compound; space group; system; method; remark; near-Fermi-level density of states (DOS, window half-width ≈ 0.4 eV) [states/eV per atom]
CaGe2P2; R-3m; -; HISS; -; 0.069
Ni2Ti2HfSi3; Pm; manganese replacing nickel (Mn_Ni) (5-fold site), 1/8 substitution; HISS; -; 0.413
NbZrHf2N4; Pmm2; tantalum replacing niobium (Ta_Nb), 1/4 substitution; BLYP; -; 0.331
α-Sn; Fd-3m; W substituting for Sn, 1 in 32; DFT (r2SCAN); doubtful: a missing or small moment may come from starting with too little spin, or none; 0.235
ScY2MgC; P4/mmm; cadmium replacing scandium (Cd_Sc), 1/6 substitution; DFT (r2SCAN); -; 0.775
TiSi2; C2/c; -; rSCAN; -; 0.266
CuPdTi4; P2/m; -; DFT (PBEsol); doubtful: it relaxed to a cell whose proportions differ from the given one's by over 8%; 0.739
InPd5Ge; P4/mmm; gold replacing palladium (Au_Pd) (12-fold site), 1/20 substitution; rev-vdW-DF2; -; 0.327
ZnAg2AsS4; I-4; neutral silver-on-arsenic antisite defect (Ag_As), cell size N_atoms = 32; HSE12s; -; 0.161
Al5Cu2Ag2Ni; Cm; -; revTPSS; -; 0.246
alpha-WB; I41/amd; -; OFR2; -; 0.312
Sc2SbSe; R-3m; tantalum replacing scandium (Ta_Sc), 1/14 substitution; hybrid DFT (HSE06); -; 0.293